Simulation summary

1. Ra2InRuO6 in Fm-3m: DFT-r2SCAN mean Bader charge (Ra) 1.63 e, mean Bader charge (In) 1.99 e, mean Bader charge (Ru) 2.09 e, mean Bader charge (O) -1.22 e
2. KLaF4 in Pnma: DFT-r2SCAN mean Bader basin volume (K) 18.7 Å³, mean Bader basin volume (La) 17.2 Å³, mean Bader basin volume (F) 14.7 Å³
3. perovskite-type HoRh3B: DFT-r2SCAN permittivity at 633 nm (ε1) 14, permittivity at 633 nm (ε2) 27
4. K3PuSe4 in P2/c: r2SCAN+rVV10 electrons per atom (filled shells, K 3p) 6.0, band centre from the valence band top (filled shells, K 3p) -13.09 eV, electrons per atom (filled shells, Pu 6d) 2.6, electrons per atom (filled shells, Pu 5f) 5.1, band centre from the valence band top (filled shells, Pu 5f) -1.36 eV, electrons per atom (filled shells, Se 4p) 4.7
5. Y2RhCu in P4/mmm: DFT-r2SCAN electrons per atom (filled shells, Y 4d) 2.1, band centre from the Fermi level (filled shells, Y 4d) -2.24 eV, electrons per atom (filled shells, Rh 4d) 8.4, band centre from the Fermi level (filled shells, Rh 4d) -2.37 eV, electrons per atom (filled shells, Cu 3d) 9.7, band centre from the Fermi level (filled shells, Cu 3d) -3.28 eV
6. CsMo(SO4)2 in P-3: r2SCAN+U shifted to the HSE06 gap refractive index at 589 nm (across c) 1.69, refractive index at 589 nm (along c) 1.70
7. SrPdPt2Ge2 in P-3m1: DFT-r2SCAN states at Fermi level with spin-orbit coupling 0.43 per eV per atom
8. PdAuO2 in P63/mmc: DFT-r2SCAN plasma frequency 2.05 eV, rms Fermi velocity 2.66 ×10⁵ m/s, resistivity times mean free path 33.7 ×10⁻¹⁶ Ω m², lowest plasma frequency 0.94 eV, highest plasma frequency 2.41 eV, resistivity times mean free path along best axis 24.4 ×10⁻¹⁶ Ω m²
9. PuBr2Cl4 in C2/m: r2SCAN+rVV10 volume 30.6 Å³ per atom
10. Na3PuSb2Te6 in C2/m: r2SCAN+rVV10 formation energy -0.81 eV per atom
11. HfVW in Imma: DFT-r2SCAN states at Fermi level with spin-orbit coupling 1.26 per eV per atom, cohesive energy with spin-orbit coupling 6.19 eV/atom
12. C12H11Br2CuN3 in P21: r2SCAN+rVV10 shear modulus 4.6 GPa, Young's modulus 12.3 GPa, Poisson ratio 0.33, density 2.21 g/cm³, hydrostatic bulk modulus 11.6 GPa, universal anisotropy index 1.5